DFT results

DFT-PBEsol predicts that ThGeTe [I4/mmm] (remark: doubtful) has a mean density of states in a window of roughly ±0.2 eV centred on EF of 0.162 states/eV per atom.
DFT-PBEsol predicts that TiNiSi4 [Amm2, No. 38] (at 2.5 gigapascals) (remark: doubtful: the average over energy may be far from the value at the Fermi level itself, and can even change the other way) has a mean density of states in a window of roughly ±0.2 eV centred on EF of 0.559 states/eV per atom.
DFT-PBE predicts that Ag3Au3Bi2 [Pm, No. 6] (at 1.5 gigapascals) has a mean density of states in a window of roughly ±0.2 eV centred on EF of 0.373 states/eV per atom.
DFT (LDA) predicts that Hf3Pt [P63/mmc, No. 194] (at 10 gigapascals) has a mean density of states in a window of roughly ±0.2 eV centred on EF of 0.955 states/eV per atom.
DFT (LDA) gives 2H-TaSe2 [P63/mmc, No. 194] a mean density of states in a window of roughly ±0.2 eV centred on EF of 0.819 states/eV per atom.
DFT (LDA) gives CoVSe4 [Cmmm, No. 65] (at 7.5 gigapascals) a mean density of states in a window of roughly ±0.2 eV centred on EF of 0.703 states/eV per atom.
RPBE gives Ru2Ni [Fm-3m, No. 225] a mean density of states in a window of roughly ±0.2 eV centred on EF of 1.756 states/eV per atom and a mean carrier speed at the Fermi energy of 3.240 10⁵ m/s.
DFT-PBE predicts that WVO4 [I-4m2] (started as F222) has a mean density of states in a window of roughly ±0.2 eV centred on EF of 0.514 states/eV per atom, a near-EF spin polarization of 77.23 %, a maximum site-projected spin moment of 2.020 μB and an energy difference ΔE with respect to the I-4m2 phase of 0.00 meV atom⁻¹.
r2SCAN+rVV10 predicts that BaHfFe2Si2 [P4mm, No. 99] ((100) biaxial strain, ε∥ = +1.6%, ε⊥ = 0) has a mean density of states in a window of roughly ±0.2 eV centred on EF of 0.682 states/eV per atom.
DFT-PBEsol predicts that TiCrC2 [P4/mmm, No. 123] (remark: doubtful) has a mean density of states in a window of roughly ±0.2 eV centred on EF of 0.633 states/eV per atom, a mean carrier speed at the Fermi energy of 3.592 10⁵ m/s, a Hill-averaged shear modulus GH of 194.4 GPa, an aggregate Young's modulus Y (VRH) of 480.3 GPa, a c11 of 535.0 GPa and a c12 of 230.4 GPa.
rev-vdW-DF2 gives Ge2SbGaTe5 [P3m1] (-0.8% biaxial strain in the (0001) plane) (remark: doubtful) a mean density of states in a window of roughly ±0.2 eV centred on EF of 0.319 states/eV per atom and an energy difference ΔE with respect to the unstrained lattice of 0.857 meV atom⁻¹.
DFT-PBEsol gives Ti3MoSi4 [Pm, No. 6] (ε = +3% along [010], all other strain components zero) a mean density of states in a window of roughly ±0.2 eV centred on EF of 0.701 states/eV per atom.
DFT-PBE gives HfZrNb2N4 [P2/m, No. 10] a mean density of states in a window of roughly ±0.2 eV centred on EF of 0.349 states/eV per atom.
DFT (LDA) predicts that BiI [Fm-3m] has a mean density of states in a window of roughly ±0.2 eV centred on EF of 0.791 states/eV per atom, a mean carrier speed at the Fermi energy of 10.94 10⁵ m/s and an energy difference ΔE with respect to the C2/m phase of 498.0 meV atom⁻¹.
WC gives Ta3NbC4 [Pmm2, No. 25] a mean density of states in a window of roughly ±0.2 eV centred on EF of 0.844 states/eV per atom.
PBE+D3(BJ) gives VSe2 [P-3m1, No. 164] (with the lattice vectors of VS2) a mean density of states in a window of roughly ±0.2 eV centred on EF of 0.662 states/eV per atom and a mean carrier speed at the Fermi energy of 3.802 10⁵ m/s.
rev-vdW-DF2 predicts that PbSnCTe [R3m, No. 160] (+3% uniaxial strain parallel to [11-20]) has a mean density of states in a window of roughly ±0.2 eV centred on EF of 0.311 states/eV per atom, a mean carrier speed at the Fermi energy of 8.976 10⁵ m/s and an axial stress under uniaxial loading (tensile positive) of 1.337 GPa.
DFT-PBEsol predicts that PbMn2GeO6 [P4mm] (remark: doubtful) has a mean density of states in a window of roughly ±0.2 eV centred on EF of 0.160 states/eV per atom and a near-EF spin polarization of 83.97 %.
rev-vdW-DF2 gives GeSb2SeTe3 [R3m, No. 160] (+1.6% (0001) biaxial strain) (remark: doubtful) a mean density of states in a window of roughly ±0.2 eV centred on EF of 0.304 states/eV per atom.
LDA (VWN) predicts that WN [P63mc, No. 186] has a mean density of states in a window of roughly ±0.2 eV centred on EF of 0.683 states/eV per atom and a mean carrier speed at the Fermi energy of 3.925 10⁵ m/s.
WC gives Hf2TiMoSi4 [Pm, No. 6] ((001) biaxial strain, ε∥ = +2%, ε⊥ = 0) a mean density of states in a window of roughly ±0.2 eV centred on EF of 0.596 states/eV per atom.
DFT (LDA) gives Li3As [Pm-3m] a mean density of states in a window of roughly ±0.2 eV centred on EF of 0.461 states/eV per atom.
DFT (LDA) predicts that ScNi3 [Pm-3m] has a mean density of states in a window of roughly ±0.2 eV centred on EF of 1.173 states/eV per atom, a mean carrier speed at the Fermi energy of 2.024 10⁵ m/s and a maximum site-projected spin moment of 0.000 μB.
DFT-PBE predicts that Fe3Ni4Pt [I4/mmm, No. 139] has a mean density of states in a window of roughly ±0.2 eV centred on EF of 0.655 states/eV per atom, a near-EF spin polarization of -54.57 % and a maximum site-projected spin moment of 2.963 μB.
DFT (LDA) predicts that MnFe2Pt [Pmm2, No. 25] has a mean density of states in a window of roughly ±0.2 eV centred on EF of 0.922 states/eV per atom, a near-EF spin polarization of -7.57 % and a maximum site-projected spin moment of 3.209 μB.
AM05 predicts that TaReMo2P4 [Pmm2] (+2% biaxial strain in the (001) plane) has a mean density of states in a window of roughly ±0.2 eV centred on EF of 0.433 states/eV per atom.
DFT-PBEsol gives TiPtPd2Si4 [Pm] a mean density of states in a window of roughly ±0.2 eV centred on EF of 0.546 states/eV per atom.
DFT-PBE gives Pt2PdSi [P21/m] (on the lattice of Pt2GeSi) a mean density of states in a window of roughly ±0.2 eV centred on EF of 0.481 states/eV per atom.
vdW-DF gives ZrPt2Se6 [P-3m1, No. 164] ((0001) biaxial strain, ε∥ = +2.4%, ε⊥ = 0) a mean density of states in a window of roughly ±0.2 eV centred on EF of 0.154 states/eV per atom.
DFT-PBEsol gives Ru7Co [Amm2, No. 38] a mean density of states in a window of roughly ±0.2 eV centred on EF of 0.948 states/eV per atom.
WC gives Ag2NiSn [Pm, No. 6] a mean density of states in a window of roughly ±0.2 eV centred on EF of 0.403 states/eV per atom.
DFT (LDA) predicts that Pd4Co2Si3 [Amm2] has a mean density of states in a window of roughly ±0.2 eV centred on EF of 0.653 states/eV per atom and a maximum site-projected spin moment of 0.000 μB.